Calculated properties

a mean-field microkinetic model on rev-vdW-DF2 (worse than guessing on published processes) predicts that deposition of rhodium on Rh(111) by thermal ALD cycles of Rh(CF3COCHCOCF3)(CO)2/N2H4 (doses: 10 Pa for 2 s then 100 Pa for 10 s, with 5 s purges, hfac: hexafluoroacetylacetonate) (remark: this model missed its lab check; the model has no sink for the precursor's carbon, so any that stays limits growth; no sign that the precursor is stable; rests on which adsorbates are assumed to crowd each other; the precursor may go on decomposing, so the real window may end far lower; the film may be impure) has a highest temperature of the ALD window (scanned from 50 to 400 °C) of 400 °C.
a mean-field microkinetic model on optB88-vdW//rev-vdW-DF2 (worse than guessing on published processes) gives thermal ALD of ruthenium by successive exposures of Ru(0001) to Ru(acac)2(CO)2, O3 and H2 (doses: 10 Pa for 2 s then 100 Pa for 10 s then 100 Pa for 10 s, with 5 s purges, acac: acetylacetonate) (remark: this model missed its lab check; the model has no sink for the precursor's carbon, so any that stays limits growth; no sign that the precursor is stable) a highest temperature of the ALD window (scanned from 50 to 400 °C) of 400 °C.